Computed values

According to rev-vdW-DF2, ScCo2BSi (space group I4mm) (remark: doubtful: it includes the strain energy of another functional's geometry) has a formation energy of -0.71 eV atom⁻¹.
At the r²SCAN level, Ba6NO3F2 (space group C2/m) shows a formation energy of -2.52 eV atom⁻¹.
At the r²SCAN level, ordered NiSi0.875Ge0.125 (space group R3, no. 146) shows a formation energy of -0.33 eV atom⁻¹.
According to MS-PBEl, AsAuTe (space group P-1, no. 2) (remark: doubtful: it includes the strain energy of another functional's geometry) has a formation energy of -0.03 eV atom⁻¹.
According to r²SCAN, CaPPt (space group P-6m2, no. 187) has a formation energy of -1.27 eV atom⁻¹.
According to vdW-DF2, Be2Se5Zn3 (space group R3m, no. 160) (remark: doubtful: it includes the strain energy of another functional's geometry) has a formation energy of -0.71 eV atom⁻¹.
According to r2SCAN+rVV10, Cr9MoW3 (space group R3m, no. 160) has a formation energy of 0.28 eV atom⁻¹.
At the r2SCAN+D3(BJ)-ATM+SOC level, Hf5PtZn4 (space group P4/mmm, no. 123) (remark: doubtful: it includes the strain energy of another functional's geometry) shows a formation energy of -0.39 eV atom⁻¹.
According to GGA-PBEsol, Ba2Cd4Ge3Li4Si (space group Cm, no. 8) has a formation energy of -0.41 eV atom⁻¹.
According to HSE, SrH2PbO2Br2 (space group Cm) has a formation energy of -1.63 eV atom⁻¹.
According to GGA-PBEsol, Bi2Hf3P2Zr (space group P3m1, no. 156) has a formation energy of -0.93 eV atom⁻¹.
At the LDA level, Ag2Au4Cd3 (space group C2/m, no. 12) (remark: doubtful: it includes the strain energy of another functional's geometry) shows a formation energy of -0.07 eV atom⁻¹.